formula; symmetry; case; theory; result
MoSi2-type Ti2Pd; -; -1.5% biaxial strain in the (110) plane; PET-MAD-S 1.6 (machine-learned potential); "ΔE vs. the undeformed cell 5.093 meV/atom; average in-plane stress (tensile positive) -3.518 GPa"
Al2AsSb; R3m; +2% uniaxial strain along [0001]; HSE06 hybrid DFT; computed minimum direct band gap 1.066 eV